[ωB97X-D3(BJ)] gaseous CdBr2, name: cadmium dibromide: harmonic vibrational wavenumber (mode 1 of 4, in increasing order) = 65 cm⁻¹, harmonic vibrational wavenumber (mode 2 of 4, in increasing order) = 65 cm⁻¹, harmonic vibrational wavenumber (mode 3 of 4, in increasing order) = 214 cm⁻¹, harmonic vibrational wavenumber (mode 4 of 4, in increasing order) = 332 cm⁻¹
[optB88-vdW//rev-vdW-DF2] AlF* + * → Al* + F* on Mo(110), with * a surface site (remark: this method puts whole depositions too far uphill): reaction energy at infinite separation of the adsorbed species = 0.66 eV
[PBEsol + non-self-consistent spin-orbit coupling on rescaled r2SCAN geometries] Au (gold) [Fm-3m], suspended (111)-oriented film, 0.95 nm in thickness,, 4 atomic layers, 300 K, current along [1-21] (remark: not checked against measurements): Sharvin conductance per unit width with E_F shifted by -0.2 eV = 10.5 G₀/nm, Sharvin conductance per unit width with E_F shifted by -0.1 eV = 10.6 G₀/nm, Sharvin conductance per unit width with E_F shifted by +0.1 eV = 10.9 G₀/nm, Sharvin conductance per unit width with E_F shifted by +0.2 eV = 11.1 G₀/nm
[harmonic transition-state theory on rev-vdW-DF2] reaction SiI* → I* + Si* on Si-terminated ZrSi2(021) (axes c < a < b) (remark: this method missed its lab check on barriers): log10 k_f(200 °C) in s⁻¹ = 8.6, log10 k_f(300 °C) in s⁻¹ = 9.3, log10 k_f(400 °C) in s⁻¹ = 9.7, lg(k_rev/s⁻¹) at 300 °C, site-normalised, unit coverages = 4.4
[r2SCAN on r2SCAN+rVV10 geometries] hydroxylated α-cristobalite SiO2(101) (single silanols, 4.9 OH/nm²), Si atom (in a molecule with no bond to the surface; bonded to O and 3 C) of intact adsorbed SiMe3(OMe), coverage 0.61 per nm²: Bader atomic charge q(Si) in the electronic ground state = 2.90 e, Bader charge on core-ionised Si, counting the hole's positive charge = 2.18 e, ΔN_Bader of the adsorbate (core-hole state minus ground state, overestimates charge transfer) = 0.06
[HSE06 on r2SCAN geometries] Tl-doped SiGe (F-43m, 7.3×10²⁰ cm⁻³, 3.12% of Ge sites substituted), ordered alloy, periodic array of neutral dopants, at the undoped r2SCAN lattice, no spin-orbit coupling (remark: this method missed its lab check): optical hole mass with E_F shifted rigidly in the undoped host bands to give the same hole count = 0.323 m₀, unscreened Drude plasma frequency of the pure host with equivalent rigid-band hole doping = 1.77 eV
[HSE06 hybrid DFT] InGaZnO4 [P2/m], Se on O's site, Ga and Zn ordered in rows, charge +3, spin 1/2, on the O site with 1 Ga and 3 In at a mean 2.15 Å, about C1 symmetry (remark: this charge is never the stable one): total gallium spin population = 0.02 electrons, total indium spin population = 0.04 electrons, total oxygen spin population = 0.48 electrons, total selenium spin population = 0.46 electrons, total zinc spin population = 0.00 electrons
[r2SCAN meta-GGA] one extra In atom in amorphous SiC:H containing 42% H, charge 0, mean over cells' lowest sites (remark: the glass is a bond-switching model): M_tot = 1 μ_B
[PBE0-D3(BJ) on r2SCAN+rVV10 geometries] amorphous Si44N62H26 (a model of SiN:H at 20 at.% H concentration), reaction Si-N + NH3 → Si-NH2 + H-N of one molecule with one Si-N bond, at one 1.71 Å bond picked as typical, with the attacked Si bonded to 4 N, and the leaving N to 3 Si at angles of 111° and 131° to the bond (remark: the glass is a bond-switching model): calculated Γ-point band gap of the cell before the molecule is introduced = 6.01 eV, calculated reactant-state energy gap of the cell at the Gamma point (molecule alongside) = 6.09 eV
[r2SCAN on r2SCAN+rVV10 geometries] pristine Rh(111), surface Rh atom (bonded to 9 Rh, and to N of the adsorbate; 0.1 Å above the adsorbate-free surface's top heavy atom; one of 3 alike) beside intact adsorbed N2O, coverage 1.01 per nm² (remark: at best metastable, as a reacted form is lower): Bader atomic charge q(Rh) in the electronic ground state = 0.14 e, Bader charge on core-ionised Rh, counting the hole's positive charge = 0.01 e, spread of the Rh 3d5/2 initial-state shifts across like atoms (highest minus lowest) = 0.11 eV
[HSE06 hybrid DFT] 4H-carborundum, La-on-C substitution (La(C)), on the 2b site with 4 Si neighbours at a mean 1.88 Å, with the pure elements as reservoirs (remark: a hybrid suits this metal reservoir poorly; not checked against measurements): formation energy for E_F in the middle of the band gap = 11.74 eV, favoured charge state with the Fermi energy at the middle of the band gap = 2 e, E_form at the VBM (q = +3) = 7.64 eV, E_form at the VBM (q = +2) = 8.60 eV, E_form at the VBM (q = +1) = 10.31 eV, E_form at the VBM (q = 0) = 12.27 eV
[LAK on r2SCAN geometries] amorphous In-Ga-Zn-O (In:Ga:Zn = 1:2:1), O atom (neighbours Ga at 1.87 Å (which has 4 O), Ga at 1.93 Å (3 O), Zn at 1.96 Å (4 O), In at 2.64 Å (5 O); 2.91 Å from the defect) at an O vacancy (charge +1; the missing O was bonded to 1 In and 2 Ga; nearest metals Ga at 1.8 Å, Ga at 2.3 Å, In at 3.3 Å, In at 3.3 Å and Ga at 3.5 Å) (remark: not checked against measurements; a learned potential made the glass; this form is never the stable one in HSE06): ¹⁷O isotropic hyperfine coupling constant = -78.0 MHz, smallest-magnitude principal component of the oxygen-17 hyperfine interaction = -68.0 MHz, ¹⁷O hyperfine principal value (intermediate in magnitude) = -68.0 MHz, oxygen-17 principal hyperfine parameter A of largest magnitude = -98.0 MHz
[r2SCAN+rVV10 on r2SCAN geometries] Si(111) surface with every top-layer atom capped by a single Cl, recoil ejection of Cl from the surface, kick 25° from the outward normal at a random open azimuth to the Cl atom, which has 1 Cl-Si bond to the surface and is outermost, 1.15 nm² cell at 0 K (remark: the same calculation in r2SCAN missed its lab check on differences between elements' cohesive energies): rigid dissociation energy for loss of neutral Cl (no atoms relaxed) = 4.17 eV
[DLPNO-CCSD(T)/CBS//B3LYP-D4 plus ωB97M-V/SMD solvation] hydrolytic Si–O bond scission in water for the SiH2(OH)–OSiH3 cluster model of hydrogen silsesquioxane (HSQ), 3 further explicit waters, in pure water, associative path (remark: this method missed its lab check): Gibbs energy change ΔG for forming the prereaction complex from the separated reactants at 25 °C = 20.6 kJ mol⁻¹, Gibbs free energy of the intermediate (adduct) relative to the separated reactants at 25 °C = 94.2 kJ mol⁻¹, ΔG of the product complex vs. separated reactants (25 °C) = 29.1 kJ mol⁻¹
[r2SCAN meta-GGA] an O vacancy in a stack of monoclinic HfO2(001) between TaN(001) electrodes, 6.2 Å from the electrode's outer plane at interface 2, in the monoclinic HfO2, at a site bonded to 3 Hf, 7.5×10¹³ per cm² (remark: one site in one model): defect charge state with E_F aligned to the electrode Fermi level = 0.00 e, shortest distance across the vacancy, Hf-Hf = 3.27 Å
[PBE0-D3(BJ)//ωB97X-D3(BJ)] gas-phase dissociative electron attachment e⁻ + In(vinyl)3 → In(vinyl)2 + C2H3⁻ (remark: not checked against measurements): E_th (thermochemical, 0 K) = 2.45 eV
[ωB97M-V/SMD//B3LYP-D4] second transition state in the aqueous cleavage of the Si-O bond of SiF3-OSiF3 (a cluster model of SiO2) by acid hydrolysis with H3O⁺, 3 further explicit waters, etchant at 1 mol/L, associative path; at this point: H transfer: Wiberg bond index of the Si–O bond to the leaving group = 0.63, central Si atomic charge (IAO) = 2.06 e, partial charge on the leaving oxygen from intrinsic atomic orbital analysis = -1.02 e
[r2SCAN-D4//ωB97X-D3(BJ)] gas-phase EI fragmentation RuI2(CO)2 + e⁻ → [RuI(CO)2]⁺ + I + 2e⁻ (remark: not checked against measurements): E_th (thermochemical, 0 K) = 10.63 eV
[ωB97M-V//ωB97X-D3(BJ)] Br⁻ + RuO2⁺ ion-pair channel of gas-phase RuO2Br under electron impact (remark: not checked against measurements): E_th (thermochemical, 0 K) = 9.29 eV
[r2SCAN meta-GGA] O vacancy near the amorphous HfO2/amorphous In2O3 interface, 1.7 Å into the amorphous HfO2 from interface 2, total charge 0, reaction: the O vacancy + H2 → 2 H on its cations (remark: one path at one site in one model; may include a change elsewhere in the stack; only H's modes are counted; not checked against measurements): ΔZPE of the forward barrier for H = -0.165 eV, zero-point energy contribution to the forward reaction barrier for deuterium = -0.117 eV, zero-point vibrational energy correction to the reverse activation barrier, ordinary hydrogen (¹H) = -0.107 eV, zero-point energy correction to the reverse barrier for deuterium = -0.076 eV, zero-point energy of the products minus that of the reactants, with hydrogen = -0.058 eV, zero-point vibrational energy (ZPVE) correction to the energy of reaction, deuterium case = -0.041 eV
[r2SCAN+rVV10//rev-vdW-DF2] surface reaction *HF → *F + *H on the Ru(0001) surface already carrying 9.8 fluorine atoms per nm², 1.02 nm² cell (remark: the same calculation in rev-vdW-DF2 missed its lab check on clean surfaces' barriers; the barrier may be too high, as the path starts above the reactants' lowest state; the layer rearranges into a higher form than its reference, and a lower one may exist; it binds differently on the clean surface): coverage-induced shift of the transition-state energy from its clean-surface value, both relative to the gas phase = 0.79 eV
[HSE06 hybrid DFT] O vacancy with 2 added F atoms near the amorphous Al2O3/amorphous InGaZnO4 interface, 5.1 Å into the amorphous Al2O3 from interface 2 (remark: one site in one model; includes a wider rearrangement of the stack; a lower structure may be missing; not checked against measurements): energy change on passivation, atoms exchanged with F2 molecules, Fermi level at midgap of amorphous InGaZnO4 (negative if exothermic) = -3.88 eV, passivation energy from 2 HF with H2 as by-product, negative when exothermic, Fermi level mid-gap in amorphous InGaZnO4 = 1.93 eV
[rev-vdW-DF2] the reaction SiCl3* → SiCl2* + Cl* on Si-terminated C49-TiSi2(021) (axes a < c < b) (remark: this method missed its lab check): forward activation barrier from the adsorbed reactant = 0.35 eV
[transition-state theory on rev-vdW-DF2//r2SCAN+rVV10] amorphous HfO2 surface with an OH density of 6.7 nm⁻², reaction Hf(NEtMe)4 → HfC12H32N4(H)* (in which the surface's O-H bond parts, with what it took from the surface in brackets; Hf(NEtMe)4 = tetrakis(ethylmethylamido)hafnium) at a full inhibitor layer of acetylacetone (enol) (bound by Hacac + OH* → C5H7O2* + H2O; 3.3 per nm²), 1.19 nm² cell, gas at 10 Pa (remark: not checked against measurements; crowded by its periodic images; one patch of a glass that a learned potential made; with estimated vibrations): log10[k(250 °C)/s⁻¹] for the adsorbed precursor state reacting = -5.1